Simulation summary

Calculations on Ti4CrPd3 [P4/mmm] with r²SCAN yield an interband contribution to ε_2 at 3 eV of 16 and an interband contribution to ε_2 at 5 eV of 10.

With r²SCAN, we obtain for Ca₂Cu₃ [Immm, #71] an interband contribution to ε_2 at 3 eV of 6.6 and an interband contribution to ε_2 at 5 eV of 3.7.

Calculations on Zr₆SbN [R3̄, #148] with r²SCAN yield an interband contribution to ε_2 at 0.5 eV of 74, an interband contribution to ε_2 at 0.75 eV of 46, an interband contribution to ε_2 at 1 eV of 32, an interband contribution to ε_2 at 1.25 eV of 25, an interband contribution to ε_2 at 1.5 eV of 28 and an interband contribution to ε_2 at 2 eV of 20.

Calculations on CaNiCuSi₂ [I4̄m2, #119] with r²SCAN yield an interband contribution to ε_2 at 3 eV of 12 and an interband contribution to ε_2 at 5 eV of 6.9.

Calculations on SrIr6SiSb3 [P-6m2] with r²SCAN yield an interband contribution to ε_2 at 3 eV of 18 and an interband contribution to ε_2 at 5 eV of 10.

With r²SCAN, we obtain for Y₅Sc₃Se₈ [R3̄m, #166] an interband contribution to ε_2 at 3 eV of 1.1 and an interband contribution to ε_2 at 5 eV of 6.7.

With r²SCAN, we obtain for Ta₅Mo₄Ir [P4/mmm, #123] an interband contribution to ε_2 at 0.5 eV of 125, an interband contribution to ε_2 at 0.75 eV of 71, an interband contribution to ε_2 at 1 eV of 57, an interband contribution to ε_2 at 1.25 eV of 40, an interband contribution to ε_2 at 1.5 eV of 28 and an interband contribution to ε_2 at 2 eV of 24.

Calculations on Ca₂Pd₄AlGe₃ [P4̄m2, #115] with r²SCAN yield an interband contribution to ε_2 at 0.5 eV of 90, an interband contribution to ε_2 at 0.75 eV of 53, an interband contribution to ε_2 at 1 eV of 27, an interband contribution to ε_2 at 1.25 eV of 21, an interband contribution to ε_2 at 1.5 eV of 17 and an interband contribution to ε_2 at 2 eV of 12.